Simulation summary

Compound & Space group & Case & Functional & Remark & Result \\
\hline
Ta$_{3}$N$_{5}$ (amorphous) & - & one H2O molecule, lowest-energy solute site in one amorphous cell, centred 2.43 Å from the nearest atom of the solute-free host, minimum solute–host separation r(H–N) = 1.54 Å & r²SCAN on r²SCAN+rVV10 geometries & not checked against measurements; a learned potential made the glass; for the intact gas, which may also react with the glass & solution energy (from the free gas, negative if bound) -1.16 eV \\
an extra Al atom in amorphous Y2O3 & - & charge +1, Fermi level at mid-gap, mean over cells' lowest sites & DD-PBE0 on r²SCAN geometries & not checked against measurements; a learned potential made the glass; charge or spin leaves the guest in some cells; the glass settled further in some cells & solution energy (against a free Al atom) -4.67 eV \\
amorphous SiO2 & - & one N2 molecule, at one cell's lowest site, centred 3.1 Å from the nearest atom of the undisturbed glass, closest contact N to O 3.07 Å & r²SCAN+rVV10 & not checked against measurements; a learned potential made the glass & solution energy (from the free gas, negative if bound) -0.28 eV; zero-point correction to the solution energy 0.03 eV \\
RhSi & Pnma & interstitial H, most stable site, H taken from H2 gas & r²SCAN+rVV10 on rescaled r²SCAN geometries & not checked against measurements & solution energy (without zero-point energy) 0.65 eV; solution energy (with zero-point energy from r2SCAN) 0.68 eV \\